Computed values

Calculations on MgSc₂SiN₄ (I4̄2m) with r2SCAN yield a volume of 12.6 Å³ per atom.

Calculations on TiNiPt₂AlGa (Pmm2) (Pmm2 order with 100% unlike pairs) with PBEsol yield a volume of 14.0 Å³ per atom.

Calculations on TlGaF₆ (R3̄) with r2SCAN (remark: doubtful) yield a hole mass (harmonic mean over directions) of 2.788 m_e.

Calculations on La10Ag8ZnCu (I4/mmm) with r2SCAN yield a density of states within about 0.4 eV of the Fermi level of 0.970 states/eV per atom.

Calculations on TiAlN₂ (P3m1) with r²SCAN-L yield a calculated band gap of 0.00 eV.

Calculations on ZrPdAuPb (F-43m) with PET-OMat-S (machine-learned potential) yield a formation energy of -0.35 eV per atom.

With r²SCAN+D3(BJ), we obtain for titanium diselenide (TiSe₂) (R3̄m) a lattice constant a of 3.535 Å, a lattice constant c of 18.68 Å, a density of 5.071 g/cm³, a mean distance to the nearest neighbour of 2.547 Å, a shortest distance from Se to its first shell of neighbours of 2.547 Å and a longest distance from Se to its first shell of neighbours of 2.547 Å. When TiSe2 (hexagonal, P-3m1) is measured, the density is 5.26 g/cm³.

Calculations on InB₂ (P6/mmm) with r2SCAN yield a reflectance at 589 nm of 95.23 %, an extinction coefficient at 589 nm of 5.590, a refractive index at 193 nm of 2.203 and an extinction coefficient at 193 nm of 1.457.